## Ti3Rh (space group Pm-3n)
vdW-DF-C09 results
heat of formation: -0.44 eV atom⁻¹